Simulation summary

With PBE0-D3(BJ), we obtain for gaseous Sc(SiH3)Cl2 a μ of 0.67 D, a highest occupied molecular orbital (HOMO) energy of -7.23 eV, a calculated ε_LUMO − ε_HOMO of 4.11 eV, a ZPE of 67.0 kJ mol⁻¹, a standard absolute molar entropy, 298 K of 384 J/(mol K) and an ω of the strongest IR band (harmonic) of 836 1/cm.
Calculations on gaseous BH(NMe2)2 (name: bis(dimethylamino)borane) with ωB97M-V without VV10//ωB97X-D3(BJ) yield a dipole moment μ of 1.06 D.
With ωB97X-D3(BJ), we obtain for gaseous Hf(NHSi(NH2)3)(CH3)2Cp a μ of 2.83 D.
Calculations on gaseous IrF6 with ωB97X-D3(BJ) yield a μ of 0.00 D.
With PBE0-D3(BJ), we obtain for gaseous GaCl3(OH2) a μ of 4.38 D, a highest occupied molecular orbital (HOMO) energy of -8.92 eV, a calculated ε_LUMO − ε_HOMO of 7.46 eV, a ZPE of 76.8 kJ mol⁻¹, a standard absolute molar entropy, 298 K of 388 J/(mol K) and an ω of the strongest IR band (harmonic) of 546 1/cm.
Calculations on gaseous Nb(SiBrCl2)Br4 with ωB97X-D3(BJ) yield a μ of 0.22 D.
With scalar-relativistic r²SCAN, we obtain for the isolated neutral Al–Sc diatomic system (lowest electronic state found, positive if the Sc end is positive) a dipole at 0.15 Å internuclear separation of -1.76 D, a dipole at 0.2 Å internuclear separation of -1.68 D, a dipole at 0.25 Å internuclear separation of -1.57 D, a dipole at 0.3 Å internuclear separation of 5.01 D, a dipole at 0.35 Å internuclear separation of 1.67 D and a dipole at 0.4 Å internuclear separation of 1.96 D.
With rev-vdW-DF2, we obtain for gaseous C3H6Cl6Si3 (SMILES Cl[Si]1(Cl)C[Si](Cl)(Cl)C[Si](Cl)(Cl)C1) (from the crystal with space group P-1, 2 formula units per primitive cell) a μ of 2.15 D, a lowest ω_harm of 49 1/cm, a d_avg(Si–Cl) of 2.060 Å and a d_avg(Si–C) of 1.868 Å.
With scalar-relativistic r²SCAN, we obtain for the isolated neutral C–Ta diatomic system (lowest electronic state found, positive if the Ta end is positive) a dipole at 1.1 Å internuclear separation of 0.65 D, a dipole at 1.2 Å internuclear separation of 1.27 D, a dipole at 1.3 Å internuclear separation of 2.02 D, a dipole at 1.4 Å internuclear separation of 2.75 D and a dipole at 1.5 Å internuclear separation of 3.19 D.
With ωB97M-V without VV10//ωB97X-D3(BJ), we obtain for gaseous SrF (name: strontium monofluoride) a dipole moment μ of 3.41 D.
With PBE0-D3(BJ), we obtain for gaseous AlH2(SiMe3) a μ of 1.16 D, a highest occupied molecular orbital (HOMO) energy of -6.78 eV, a calculated ε_LUMO − ε_HOMO of 4.95 eV, a ZPE of 324.9 kJ mol⁻¹, a standard absolute molar entropy, 298 K of 407 J/(mol K) and an ω of the strongest IR band (harmonic) of 1876 1/cm.
Calculations on gaseous CoH(SiHCl2)Cp(CO) with ωB97X-D3(BJ) yield a μ of 4.25 D.
With ωB97X-D3(BJ), we obtain for gaseous Al(N(CH3)2)2Br a μ of 2.36 D.
Calculations on gaseous Hf(NMe2)4(py) (py: pyridine) with PBE0-D3(BJ) yield a μ of 5.09 D, a highest occupied molecular orbital (HOMO) energy of -5.09 eV, a calculated ε_LUMO − ε_HOMO of 3.57 eV, a ZPE of 1090.2 kJ mol⁻¹, a standard absolute molar entropy, 298 K of 725 J/(mol K) and an ω of the strongest IR band (harmonic) of 2939 1/cm.
Calculations on gaseous Ir(iPr-amd)(cod) (cod: 1,5-cyclooctadiene, iPr-amd: N,N'-diisopropylacetamidinato) with PBE0-D3(BJ) yield a μ of 2.47 D, a highest occupied molecular orbital (HOMO) energy of -5.33 eV, a calculated ε_LUMO − ε_HOMO of 4.67 eV, a ZPE of 1124.8 kJ mol⁻¹, a standard absolute molar entropy, 298 K of 620 J/(mol K) and an ω of the strongest IR band (harmonic) of 1569 1/cm.
With PBE0-D3(BJ), we obtain for gaseous [Ba(OiPr)2]2 a μ of 8.33 D, a highest occupied molecular orbital (HOMO) energy of -5.66 eV, a calculated ε_LUMO − ε_HOMO of 4.64 eV, a ZPE of 1015.3 kJ mol⁻¹, a standard absolute molar entropy, 298 K of 780 J/(mol K) and an ω of the strongest IR band (harmonic) of 1204 1/cm.
With ωB97M-V without VV10//ωB97X-D3(BJ), we obtain for gaseous GeF3 (name: trifluorogermyl radical) a dipole moment μ of 2.24 D.
Calculations on gaseous SiMe3Et (name: ethyltrimethylsilane) with ωB97M-V without VV10//ωB97X-D3(BJ) yield a dipole moment μ of 0.07 D.
Calculations on the isolated neutral N–Sc diatomic system (lowest electronic state found, positive if the Sc end is positive) with scalar-relativistic r²SCAN (remark: the basis may hold a barely bound electron too tightly) yield a dipole at 0.5 Å internuclear separation of -1.04 D.
Calculations on gaseous SeHF with PBE0-D3(BJ) yield a μ of 1.78 D, a highest occupied molecular orbital (HOMO) energy of -7.18 eV, a calculated ε_LUMO − ε_HOMO of 4.96 eV, a ZPE of 23.6 kJ mol⁻¹, a standard absolute molar entropy, 298 K of 252 J/(mol K) and an ω of the strongest IR band (harmonic) of 678 1/cm.
Calculations on gaseous RuHCl3(CO)2 with ωB97X-D3(BJ) yield a μ of 4.62 D.
With rev-vdW-DF2, we obtain for gaseous Cu(C7H10)(C5F7O2) (C7H10 has SMILES C=C(C)C#CCC, C5F7O2 has SMILES O=C(C(F)=C([O-])C(F)(F)F)C(F)(F)F) (from the crystal with space group P21/c, 4 formula units per primitive cell) a μ of 6.22 D, a lowest ω_harm of 23 1/cm, a d_avg(Cu–O) of 1.942 Å and a d_avg(Cu–C) of 1.942 Å.
With PBE0-D3(BJ), we obtain for gaseous HfCl4(NCMe) (NCMe: acetonitrile) a μ of 9.07 D, a highest occupied molecular orbital (HOMO) energy of -8.56 eV, a calculated ε_LUMO − ε_HOMO of 6.74 eV, a ZPE of 135.8 kJ mol⁻¹, a standard absolute molar entropy, 298 K of 476 J/(mol K) and an ω of the strongest IR band (harmonic) of 371 1/cm.
With scalar-relativistic r²SCAN, we obtain for the isolated neutral Ti–Ta diatomic system (lowest electronic state found, positive if the Ta end is positive) a dipole at 0.7 Å internuclear separation of -1.35 D, a dipole at 0.8 Å internuclear separation of -0.30 D, a dipole at 0.9 Å internuclear separation of -0.18 D, a dipole at 1 Å internuclear separation of 0.04 D, a dipole at 1.1 Å internuclear separation of 0.03 D and a dipole at 1.2 Å internuclear separation of -0.31 D.